[LAK] tetragonal CrMn₂Ni in P4/mmm: density of states within about 0.2 eV of the Fermi energy = 1.137 states/eV per atom, mean carrier speed at the Fermi energy = 2.058 10⁵ m/s, spin polarization near the Fermi level = 6.47 %, largest local spin magnetic moment μ_spin = 3.609 μB
[TM] GaAl3N3P in Cm (remark: doubtful): density of states within about 0.2 eV of the Fermi energy = 0.038 states/eV per atom
[BEEF-vdW] tetragonal Ta₂Cu₂In in I4/mmm: density of states within about 0.2 eV of the Fermi energy = 0.922 states/eV per atom
[BEEF-vdW] rhombohedral In₄NP₃ in R3m, +3% biaxial strain in the (0001) plane, other dimensions held (remark: doubtful: the average over energy may be far from the value at the Fermi level itself, and can even change the other way): density of states within about 0.2 eV of the Fermi energy = 0.060 states/eV per atom
[HSE] tetragonal Mg₄RhNi in P4/mmm (remark: doubtful): density of states within about 0.2 eV of the Fermi energy = 0.289 states/eV per atom
[SG4] Lu2Mg in P63/mmc, on the lattice of Lu2In: density of states within about 0.2 eV of the Fermi energy = 1.202 states/eV per atom
[OFR2] tetragonal Hf₅GaN₄ in I4/m, at 6 GPa: density of states within about 0.2 eV of the Fermi energy = 0.294 states/eV per atom
[HSE] CsCl-type PdLi in Pm3̄m: density of states within about 0.2 eV of the Fermi energy = 0.189 states/eV per atom, mean carrier speed at the Fermi energy = 11.40 10⁵ m/s